Computed values

HISS+SOC predicts that TaNi4Al5 (P4/mmm) has a density of states within about 0.2 eV of the Fermi level of 0.254 states/eV per atom. DFT (PBEsol) predicts that YNiAs (Cmcm) has a formation energy of -1.11 eV per atom.